DFT results

When Mg2YLa2 (space group No. 166) is calculated with DFT (r2SCAN), the net magnetization is 0.00 μB per atom.